Calculated properties

SevenNet-0+D3(BJ) (machine-learned potential) run on CdNaRbSe₂ in I-4m2 finished: elastic stiffness coefficient c44 = 5.76 GPa, Poisson's ratio (Voigt–Reuss–Hill average) = 0.316, longitudinal sound speed in the polycrystalline material = 2.832 km/s, transverse elastic wave velocity in the polycrystal = 1.468 km/s, Debye temperature ΘD from the average sound velocity = 160.5 K
PET-MAD-S 1.6 (machine-learned potential) run on Na₂Rb₄PAs in P-6m2 finished: elastic stiffness coefficient c44 = 10.70 GPa, Poisson's ratio (Voigt–Reuss–Hill average) = 0.227, longitudinal sound speed in the polycrystalline material = 3.100 km/s, transverse elastic wave velocity in the polycrystal = 1.842 km/s, Debye temperature ΘD from the average sound velocity = 185.5 K
SevenNet-l3i5 (machine-learned potential) run on YAg₂RbCl₆ in R-3 finished: elastic stiffness coefficient c44 = 3.81 GPa, Poisson's ratio (Voigt–Reuss–Hill average) = 0.367, longitudinal sound speed in the polycrystalline material = 2.455 km/s, transverse elastic wave velocity in the polycrystal = 1.126 km/s, Debye temperature ΘD from the average sound velocity = 117.7 K
PBEsol run on AgHg2InSe4 in I-42m finished: elastic stiffness coefficient c44 = 21.31 GPa, Γ-point frequency of the computational cell's topmost phonon branch = 198.0 1/cm, Poisson's ratio (Voigt–Reuss–Hill average) = 0.375, longitudinal sound speed in the polycrystalline material = 3.219 km/s, transverse elastic wave velocity in the polycrystal = 1.440 km/s, Debye temperature ΘD from the average sound velocity = 159.2 K
SevenNet-0 (machine-learned potential) run on BiNbLi₂O₆ in R-3 finished: elastic stiffness coefficient c44 = 67.47 GPa, Poisson's ratio (Voigt–Reuss–Hill average) = 0.242, longitudinal sound speed in the polycrystalline material = 5.413 km/s, transverse elastic wave velocity in the polycrystal = 3.156 km/s, Debye temperature ΘD from the average sound velocity = 458.5 K
PET-OMat-S (machine-learned potential) run on CoRhTa₂ in P4/mmm finished: elastic stiffness coefficient c44 = 81.38 GPa, Poisson's ratio (Voigt–Reuss–Hill average) = 0.369, longitudinal sound speed in the polycrystalline material = 4.537 km/s, transverse elastic wave velocity in the polycrystal = 2.066 km/s, Debye temperature ΘD from the average sound velocity = 280.9 K
PET-MAD-S 1.6 (machine-learned potential) run on Ag₂ZnCa₃ in P4/mmm finished: elastic stiffness coefficient c44 = 24.45 GPa, Poisson's ratio (Voigt–Reuss–Hill average) = 0.289, longitudinal sound speed in the polycrystalline material = 3.895 km/s, transverse elastic wave velocity in the polycrystal = 2.121 km/s, Debye temperature ΘD from the average sound velocity = 241.6 K
PBEsol run on AuK₄Cl₃ in Pm-3m finished: elastic stiffness coefficient c44 = 5.31 GPa, Poisson's ratio (Voigt–Reuss–Hill average) = 0.278, longitudinal sound speed in the polycrystalline material = 3.063 km/s, transverse elastic wave velocity in the polycrystal = 1.698 km/s, Debye temperature ΘD from the average sound velocity = 177.4 K
PBEsol run on HgZrSe₂ in R-3m finished: elastic stiffness coefficient c44 = 7.43 GPa, Poisson's ratio (Voigt–Reuss–Hill average) = 0.220, longitudinal sound speed in the polycrystalline material = 2.473 km/s, transverse elastic wave velocity in the polycrystal = 1.482 km/s, Debye temperature ΘD from the average sound velocity = 166.2 K
SevenNet-0+D3(BJ) (machine-learned potential) run on TaSrNO₂ in P4mm finished: elastic stiffness coefficient c44 = 86.95 GPa, Poisson's ratio (Voigt–Reuss–Hill average) = 0.261, longitudinal sound speed in the polycrystalline material = 6.117 km/s, transverse elastic wave velocity in the polycrystal = 3.480 km/s, Debye temperature ΘD from the average sound velocity = 485.3 K
PET-OMat-S (machine-learned potential) run on WVIr2 in P4/mmm finished: elastic stiffness coefficient c44 = 183.9 GPa, Poisson's ratio (Voigt–Reuss–Hill average) = 0.269, longitudinal sound speed in the polycrystalline material = 5.245 km/s, transverse elastic wave velocity in the polycrystal = 2.949 km/s, Debye temperature ΘD from the average sound velocity = 400.0 K
PET-MAD-S 1.6 (machine-learned potential) run on Ti₆CN₅ in P-31m finished: elastic stiffness coefficient c44 = 130.4 GPa, Poisson's ratio (Voigt–Reuss–Hill average) = 0.227, longitudinal sound speed in the polycrystalline material = 9.515 km/s, transverse elastic wave velocity in the polycrystal = 5.652 km/s, Debye temperature ΘD from the average sound velocity = 877.2 K
PET-MAD-S 1.6+D3(BJ) (machine-learned potential) run on InAsS₄ in I-4 finished: elastic stiffness coefficient c44 = 20.69 GPa, Poisson's ratio (Voigt–Reuss–Hill average) = 0.278, longitudinal sound speed in the polycrystalline material = 3.399 km/s, transverse elastic wave velocity in the polycrystal = 1.885 km/s, Debye temperature ΘD from the average sound velocity = 212.4 K
EAM (force field) run on Al₂Cu₃Ni in P-3m1 finished: elastic stiffness coefficient c44 = 22.76 GPa, Poisson's ratio (Voigt–Reuss–Hill average) = 0.362, longitudinal sound speed in the polycrystalline material = 4.237 km/s, transverse elastic wave velocity in the polycrystal = 1.972 km/s, Debye temperature ΘD from the average sound velocity = 278.7 K
PBEsol run on K2BeGeTe4 in I-4 finished: elastic stiffness coefficient c44 = 10.39 GPa
HSE06 run on AlPtHfLi in F-43m finished: elastic stiffness coefficient c44 = 121.2 GPa, Poisson's ratio (Voigt–Reuss–Hill average) = 0.247, longitudinal sound speed in the polycrystalline material = 4.973 km/s, transverse elastic wave velocity in the polycrystal = 2.882 km/s, Debye temperature ΘD from the average sound velocity = 382.8 K